Simulation summary

| Compound | Symmetry | System | Theory | Result |
|---|---|---|---|---|
| Pt6Nb2TaW3 | C2/m, No. 12 | - | PET-OMat-S (machine-learned potential) | S-wave velocity of the polycrystalline material 2.642 km s⁻¹; Debye temperature derived from elastic moduli 348.1 K |
| NiCoCaSi2(100) slab | I-4m2, No. 119 | t_film = 5.8 Å | DFT-PBEsol | vacuum work function 4.0 eV |
| Ag4SnSe5 | - | (001) film, about 8 Å thick, with Ti for the outermost Sn | hybrid DFT (HSE06) | calculated energy band gap 0.0 eV |
| Ni2Nb(10-10) slab | P63/mmc, No. 194 | t_film = 12.3 Å | DFT-PBEsol | surface energy per unit area 2.6 J m-2 |
| Li2RbSbSe4 | I-42m, No. 121 | neutral Kr interstitial (Kr_{i}), 64-atom host supercell, chemical potentials taken from the elemental phases | PET-OMAD-S (machine-learned potential) | defect formation enthalpy ΔHf 1.4 eV |
| CrLaS3(001) slab | Pnma, No. 62 | t_film = 6.5 Å | PBEsol+SOC | maximum site-projected spin moment 2.912 μ_B; maximum absolute local orbital moment 0.024 μ_B |
| cobalt(IV) oxide | - | Ru-for-Co substitution (Ru_{Co}) in a sheet, 1 of 12 replaced | DFT (r2SCAN) | substitutional energy -0.4 eV |
| Ga2Pt4HfY(11-20) slab | P-6m2, No. 187 | t_film = 10.7 Å | DFT-PBEsol | vacuum work function 4.4 eV |